Simulation summary

Compound & Space group & Functional & Valence-band separation Ev1 − Ev2 within the VBM spin channel [eV] \\
\hline
TlCu2SnCl8 & P-1 & r²SCAN+rVV10 & 0.26 \\
NiAuF5 & C2/c & r²SCAN+U & 0.13 \\